First-principles data

HISS + transition-state theory with a kT/h prefactor run on Si dangling bond (back-bonded to two Ge and one O) near the HfO2/SiO2/Si0.75Ge0.25(001) interface with Si0.75Ge0.25 strained to Si, 0.4 Å into the Si0.75Ge0.25 from interface 4, the lower (001) face of Si0.75Ge0.25 against SiO2, total charge 0, reaction: Si-F → bare Si + F in a nearby bond (remark: one path at one site in one model; the bonds that change differ from those named; not checked against measurements) finished: log10 of the forward rate per second at 125 °C = -22.4, log10 of the forward rate per second at 400 °C = -7.7, log10 of the reverse rate per second at 125 °C = 3.6, log10 of the reverse rate per second at 400 °C = 7.6
RPBE + transition-state theory with a kT/h prefactor run on SiO2 on Si0.75Ge0.25(001) strained to Si, Si dangling bond (backed by two Si and one Ge, a model of the Pb1 centre) near the interface, 1.0 Å into the Si0.75Ge0.25 from interface 1, total charge 0, reaction: Si-F → bare Si + F in a nearby bond (remark: one path at one site in one model; the bonds that change differ from those named; not checked against measurements) finished: log10 of the forward rate per second at 125 °C = -12.4, log10 of the forward rate per second at 400 °C = -1.8, log10 of the reverse rate per second at 125 °C = 9.0, log10 of the reverse rate per second at 400 °C = 10.8